First-principles data

## monoclinic ordered Na0.5Li0.5PSe2 (space group Cm), at the lattice parameters of NaLiAs2Se4
PBEsol+D3 results
hole eff. mass (directional harmonic avg.): 0.150 m_e

## tetragonal BiHfBaNaO6 (space group P4/nmm)
r²SCAN results
remark: doubtful
hole eff. mass (directional harmonic avg.): 1.399 m_e

## orthorhombic silicon dioxide (space group Fddd), +0.5% (001) biaxial strain
r²SCAN results
hole eff. mass (directional harmonic avg.): 2.395 m_e

## orthorhombic ordered MoS1.5Se0.5 (space group Pmm2), +3.6% biaxial strain in (010), no Poisson relaxation
PBE+D3(BJ) results
remark: doubtful: the gap is so narrow that the bands may be inverted
hole eff. mass (directional harmonic avg.): 0.661 m_e

## trigonal Sr3SiSe (space group P3m1)
GGA-PBEsol results
remark: doubtful
hole eff. mass (directional harmonic avg.): 0.430 m_e

## hexagonal magnesium gallium oxide Mg4Ga2O7 (space group P63/mmc), at 16 GPa
r2SCAN+rVV10 results
remark: doubtful
hole eff. mass (directional harmonic avg.): 2.513 m_e

## monoclinic ordered Sn0.75Ge0.25O (space group Cm)
LDA results
remark: doubtful: the cell's symmetry or starting geometry may have kept it from a lower structure
hole eff. mass (directional harmonic avg.): 0.870 m_e

## tetragonal TaSbO5 (space group I4mm)
GGA-PBE results
remark: doubtful
hole eff. mass (directional harmonic avg.): 1.499 m_e

## monoclinic ordered Ge0.5Si2.5N4 (space group Pm), -3% biaxial strain in (010), no Poisson relaxation
GFN1-xTB (tight binding) results
hole eff. mass (directional harmonic avg.): 1.717 m_e
E_strain: 30.55 meV atom⁻¹
⟨σ∥⟩ (tension positive): -14.97 GPa

## tetragonal ordered Ca3AsCl1.5Br1.5 (space group P-4m2)
GGA-PBEsol results
hole eff. mass (directional harmonic avg.): 0.363 m_e

## hexagonal WSeTe (space group P-6m2), +1.5% (0001) biaxial strain
rev-vdW-DF2 results
hole eff. mass (directional harmonic avg.): 0.612 m_e
E_strain: 5.947 meV atom⁻¹
⟨σ∥⟩ (tension positive): 2.641 GPa

## cubic ordered GeZr0.5Ti0.5O3 (space group Fm-3m)
SCAN results
remark: doubtful
hole eff. mass (directional harmonic avg.): 1.591 m_e